Simulation summary

With LDA, we obtain for the titanium nickel silicide TiNi₂Si₂ (space group I4/mmm, #139) a DOS near EF (about ±0.4 eV) of 0.696 states/eV per atom. Calculations on ordered Ta₁.₅Nb₁.₅S₄ (space group Pm, #6) with HSE06 yield a DOS near EF (about ±0.4 eV) of 0.301 states/eV per atom. With r2SCAN+SOC, we obtain for Ta on the Nb site (15-fold site) in Nb₅AlSn₂ intermetallic (space group C2/c, #15) (1-in-20 replacement) (remark: doubtful: the cells may differ in a second way, such as a distortion that only some of them made, so their differences needn't come from the stated change) a DOS near EF (about ±0.4 eV) of 0.566 states/eV per atom. With r2SCAN+D3(BJ), we obtain for a neutral S vacancy defect in ordered PtS₀.₅Se₁.₅ (space group P3m1, #156) (supercell of 24 atoms) a DOS near EF (about ±0.4 eV) of 0.270 states/eV per atom. Calculations on Mn on the Co site (12-fold site) in cobalt aluminum silicide Co₄Al₅Si (space group P1̄, #2) (1-in-12 replacement) with r2SCAN yield a DOS near EF (about ±0.4 eV) of 0.498 states/eV per atom, a spin polarization around the Fermi energy of -1.05 %, a net μ_spin per cell of 3.486 Bohr magnetons and a maximum local spin moment of 3.264 Bohr magnetons. Calculations on Ga substituting for Zn in La6Ru2Zn (space group C2/m) (1 in 4) with r2SCAN yield a DOS near EF (about ±0.4 eV) of 0.948 states/eV per atom. Calculations on neutral Sb on the Pd site (site 2 of 3) in palladium copper antimonide Pd₅Cu₂Sb (space group Fmmm, #69) (supercell of 32 atoms) with OFR2 yield a DOS near EF (about ±0.4 eV) of 0.484 states/eV per atom. With PBEsol, we obtain for neutral Sr on the Ba site in BaSr₂Ca₄ intermetallic (space group P3m1, #156) (supercell of 28 atoms) a DOS near EF (about ±0.4 eV) of 1.420 states/eV per atom. With HSE06, we obtain for Hf on the Zr site in zirconium ruthenium silicide Zr₄Ru₇Si₆ (space group Im3̄m, #229) (1-in-8 replacement) a DOS near EF (about ±0.4 eV) of 0.308 states/eV per atom. Calculations on Pd on the Ni site in rhombohedral Ni₃C (1-in-24 replacement) with PBEsol yield a DOS near EF (about ±0.4 eV) of 0.613 states/eV per atom. Calculations on neutral Mn on the Cu site in MnCu₂Ga intermetallic (space group P4/mmm, #123) (supercell of 32 atoms) with r2SCAN+rVV10 yield a DOS near EF (about ±0.4 eV) of 0.390 states/eV per atom, a spin polarization around the Fermi energy of -7.30 %, a net μ_spin per cell of 4.065 Bohr magnetons and a maximum local spin moment of 3.730 Bohr magnetons. With TASK, we obtain for LaCr₂Si₂C (space group P4/mmm, #123) a DOS near EF (about ±0.4 eV) of 0.629 states/eV per atom. With SOGGA, we obtain for Si substituting for Ge (site 4 of 4) in SnGe (space group Cm) (1 in 16) a DOS near EF (about ±0.4 eV) of 0.160 states/eV per atom. Calculations on the mercury antimonide HgSb₂ (space group P3̄m1, #164) with r2SCAN+SOC yield a DOS near EF (about ±0.4 eV) of 0.333 states/eV per atom. Calculations on neutral Ti on the Te site in titanium palladium telluride TiPd₉Te₂ (space group P4/mmm, #123) (supercell of 24 atoms) with optB88-vdW yield a DOS near EF (about ±0.4 eV) of 0.697 states/eV per atom. With PBEsol, we obtain for Te on the Sb site (site 3 of 3) in ordered InAs₀.₃₇₅Sb₀.₆₂₅ (space group P1̄, #2) (20% Te substitution) a DOS near EF (about ±0.4 eV) of 0.495 states/eV per atom. Calculations on a neutral Zn-on-Ga antisite in Ir2ZnGa (space group P4/mmm) (32-atom cell) with PBEsol yield a DOS near EF (about ±0.4 eV) of 0.356 states/eV per atom. Calculations on the hafnium titanium vanadium nitride Hf₃Ti₂VN₆ (space group P3m1, #156) with r2SCAN yield a DOS near EF (about ±0.4 eV) of 0.449 states/eV per atom. With OFR2, we obtain for neutral H at an interstitial site in titanium tantalum carbide Ti₄TaC₄ (space group I4/m, #87) (supercell of 36 atoms) a DOS near EF (about ±0.4 eV) of 0.371 states/eV per atom. With r2SCAN+rVV10, we obtain for Ru substituting for V in A15 V3Si (space group Pm-3n) (1 in 24) a DOS near EF (about ±0.4 eV) of 1.059 states/eV per atom. Calculations on a neutral Ti vacancy defect in HfTiMoNi intermetallic (space group P4mm, #99) (supercell of 32 atoms) with HSE12 yield a DOS near EF (about ±0.4 eV) of 0.512 states/eV per atom. Calculations on a neutral Zn vacancy (next to 4 Al, 4 Ta and 4 Zn) in Ta2Zn3Al3 (space group Pmmm) (32-atom cell) with HSE06 yield a DOS near EF (about ±0.4 eV) of 0.226 states/eV per atom. Calculations on S on the O site (site 2 of 3) in EuAl₃B₄O₁₂ (space group R32, #155) (1-in-24 replacement) with PBEsol yield a DOS near EF (about ±0.4 eV) of 0.461 states/eV per atom, a spin polarization around the Fermi energy of 82.78 %, a net μ_spin per cell of 12 Bohr magnetons and a maximum local spin moment of 6.161 Bohr magnetons. With PBEsol, we obtain for a neutral Al-on-Zr antisite in Zr2VAl3 (space group R-3m) (24-atom cell) a DOS near EF (about ±0.4 eV) of 0.814 states/eV per atom.